{"formula": "C6HfSi5", "sg": "R3, no. 146", "xc": "DSH", "theoretical smallest direct gap [eV]": 3.184}
{"formula": "Cu4MgP2", "sg": "P4_2/mnm, no. 136", "case": "-0.8% equibiaxial strain in (001)", "xc": "DFT (PBEsol)", "density of states within about 0.4 eV of the Fermi level [states/eV per atom]": 0.165, "energy relative to the unstrained cell [meV/atom]": 0.923, "mean in-plane stress, positive in tension [GPa]": -1.377}